Calculated properties

Si(100)-(2×1), with one H on each dimer atom, etch step (*Ge)2(*GeH)SiF + HF(g) → (*Ge)(*GeH)SiF2 + *GeH (HF breaking the Si-Ge back bond; Ge in place of three of the site's Si neighbours), 1.18 nm² cell; transition-state theory on ωB97M-V//r2SCAN+rVV10 (remark: r2SCAN+rVV10 missed its lab check on barriers); log10(rate/s⁻¹) per free site, from the gas at 1 Torr and 25 °C: -18.3; log10(rate/s⁻¹) per free site, from the gas at 1 Torr and 250 °C: -9.2; log10(rate/s⁻¹) per free site, from the gas at 1 Torr and 600 °C: -4.2; log10 of the rate constant (s⁻¹) from the adsorbed state at 25 °C: -14.3; log10 of the rate constant (s⁻¹) from the adsorbed state at 250 °C: -2.9; log10 of the rate constant (s⁻¹) from the adsorbed state at 600 °C: 3.1